An Al atom (in CH3Al; bonded to C, and to 3 Rh of the surface) of the adsorbed product of the step AlMe2* → AlMe* + Me* (earlier: AlMe3 monomer dissociates at its bond to Me) on pristine Rh(111) (coverage 1.01 × 10¹⁴ cm⁻²) was studied in r2SCAN+rVV10 (remark: the product may have lower forms), where its Al–C bond length equals 1.95 Å, its shortest Al–Rh bond length to the surface equals 2.44 Å, its max. Al-Rh bond length (adsorbate-substrate) equals 2.46 Å and its Δz above the uppermost heavy atom of the adsorbate-free surface equals 1.9 Å.